Compound; Space group; Theory; Result
AlAs3S5Cl4; P2_1/m; r2SCAN with spin–orbit coupling; "spin-orbit-induced spin splitting in the valence band 0.00 meV; valence-band spin-splitting coefficient α 0.00 eV Å; spin-orbit-induced spin splitting in the conduction band 0.00 meV; conduction band spin splitting parameter αc 0.00 eV Å"
PbLi3KO4; P-1; r2SCAN with spin–orbit coupling; "spin-orbit-induced spin splitting in the valence band 0.00 meV; valence-band spin-splitting coefficient α 0.00 eV Å; spin-orbit-induced spin splitting in the conduction band 0.00 meV; conduction band spin splitting parameter αc 0.00 eV Å"
AuCsTe3; C2/c; r2SCAN with spin–orbit coupling; "spin-orbit-induced spin splitting in the valence band 0.00 meV; valence-band spin-splitting coefficient α 0.00 eV Å; spin-orbit-induced spin splitting in the conduction band 0.00 meV; conduction band spin splitting parameter αc 0.00 eV Å"
BiGaRh2Nb2; I-42d; r2SCAN with spin–orbit coupling; "spin-orbit-induced spin splitting in the valence band 0.00 meV; valence-band spin-splitting coefficient α 0.06 eV Å; spin-orbit-induced spin splitting in the conduction band 0.00 meV"
C9H14O4S; P-1; r2SCAN with spin–orbit coupling; "spin-orbit-induced spin splitting in the valence band 0.00 meV; valence-band spin-splitting coefficient α 0.00 eV Å; spin-orbit-induced spin splitting in the conduction band 0.00 meV; conduction band spin splitting parameter αc 0.00 eV Å"
C19H15BrN2O; P-1; r2SCAN with spin–orbit coupling; "spin-orbit-induced spin splitting in the valence band 0.00 meV; valence-band spin-splitting coefficient α 0.00 eV Å; spin-orbit-induced spin splitting in the conduction band 0.00 meV; conduction band spin splitting parameter αc 0.00 eV Å"
TlLaSe2O6; C2/c; r2SCAN with spin–orbit coupling; "spin-orbit-induced spin splitting in the valence band 0.00 meV; valence-band spin-splitting coefficient α 0.00 eV Å; spin-orbit-induced spin splitting in the conduction band 0.00 meV; conduction band spin splitting parameter αc 0.00 eV Å"
MgH2P2O6·4H2O; P-1; r2SCAN with spin–orbit coupling; "spin-orbit-induced spin splitting in the valence band 0.00 meV; valence-band spin-splitting coefficient α 0.00 eV Å; spin-orbit-induced spin splitting in the conduction band 0.00 meV; conduction band spin splitting parameter αc 0.00 eV Å"